Computed values

- (110)-oriented c-BN surface, 6.4 Å thin film: GGA-PBEsol surface energy 3.2 J/m²
- (010)-oriented orthorhombic WP2 surface, 11.2 Å thin film: GGA-PBE surface energy 1.4 J/m²
- (010)-oriented Cd3ZnSSe3 surface [Cm], 4.2 Å thin film: PET-OMat-S (machine-learned potential) surface energy 0.2 J/m²
- (001)-oriented rock-salt KCl surface [Fm-3m], 18.7 Å thin film: AM05 (remark: doubtful: it includes the strain energy of another functional's geometry) surface energy 0.1 J/m² [measured: surface energy = 0.11 J/m² (single crystal, (001) face, 298 K, in air, cleavage)]